Simulation summary

Mn solute at the (10-13)[1-210] symmetrical tilt grain boundary in hcp Ru, solute coverage of one atom per 0.67 nm² / RPBE (remark: the same calculation in r2SCAN missed its lab check) / E<sub>seg</sub> at the most favorable segregation site, relative to a substitutional site in bulk Ru (negative if bound): -0.24 eV